Calculated properties

formula & symmetry & case & theory & result \\
\hline
(001)-oriented orthorhombic NiSbAs surface & Pbca & - & RPBE & H adsorption energy (RPBE) 0.41 eV \\
(0001)-oriented hexagonal Cu$_6$GaAl surface & P$\bar{6}$m2 & - & RPBE & H adsorption energy (RPBE) -0.13 eV; ΔE$_{ads}$(CH$_3$) at the RPBE level 1.05 eV; energy of adsorption of H minus that of CH$_3$ using the Hammer–Hansen–Nørskov revised PBE (RPBE) functional -1.18 eV \\
(011)-oriented orthorhombic LaZn$_2$ surface & Imma & - & RPBE & H adsorption energy (RPBE) -0.48 eV \\
(131)-oriented orthorhombic LaNiGe$_2$ surface & Cmcm & - & RPBE & H adsorption energy (RPBE) -0.04 eV \\
(103)-oriented tetragonal ZrNi$_2$Si$_2$ surface & I4/mmm & - & RPBE & H adsorption energy (RPBE) -0.12 eV \\
(001)-oriented tetragonal Th$_2$GaAs surface & P4/mmm & - & RPBE & H adsorption energy (RPBE) -0.41 eV; O adsorption energy (RPBE) -1.98 eV; difference in energy of adsorption (H minus O) at the GGA-RPBE level 1.57 eV \\
(0001)-oriented hexagonal Ni$_4$BiSb$_3$ surface & P$\bar{6}$m2 & - & RPBE & H adsorption energy (RPBE) -0.15 eV; ΔE$_{ads}$(CH$_3$) at the RPBE level 0.92 eV; energy of adsorption of H minus that of CH$_3$ using the Hammer–Hansen–Nørskov revised PBE (RPBE) functional -1.07 eV \\
Ta3WB4 & Amm2 & (001) surface & RPBE & H adsorption energy (RPBE) -0.10 eV; ΔE$_{ads}$(OH) at the RPBE level -0.37 eV; energy of adsorption of H minus that of OH using the Hammer–Hansen–Nørskov revised PBE (RPBE) functional 0.28 eV \\
Mg4RhPt & P4/mmm & (001) surface & RPBE & H adsorption energy (RPBE) -0.19 eV; ΔE$_{ads}$(CO) at the RPBE level -0.53 eV; energy of adsorption of H minus that of CO using the Hammer–Hansen–Nørskov revised PBE (RPBE) functional 0.34 eV \\
(010)-oriented orthorhombic Zr$_2$SiAs$_3$ surface & Pmc2$_1$ & - & RPBE & H adsorption energy (RPBE) -0.51 eV \\
(105)-oriented orthorhombic DyNiGe$_2$ surface & Immm & - & RPBE & H adsorption energy (RPBE) -0.14 eV; ΔE$_{ads}$(CH$_3$) at the RPBE level 0.72 eV; energy of adsorption of H minus that of CH$_3$ using the Hammer–Hansen–Nørskov revised PBE (RPBE) functional -0.86 eV \\